Ti substituting for Hf in a stack of amorphous HfO$_2$ sandwiched between TiN(001) electrodes, with 5.2 nm⁻² of excess O (mixed N/O site (1 N, 7 O), 2.6 Å from the electrode's outermost plane at interface 1, 8.6×10¹³ cm⁻²) was studied in DFT (r2SCAN) (remark: one site in one model), where its defect-to-electrode electron transfer (Bader charge analysis) equals -0.01, its d(Ti–O), shortest bond of the Ti atom equals 1.8 Å and its atoms-in-molecules (AIM) net charge on the titanium atom equals 2.32 e.